DFT results

1. BaPdO3 [P63mc], -1.2% uniaxial strain along [11-20]: B3PW91 calculated smallest direct gap 3.766 eV
2. Cs4BaSr3Bi4 [#121], +0.8% biaxial strain in the (001) plane: PBEsol+D3(BJ) calculated smallest direct gap 0.656 eV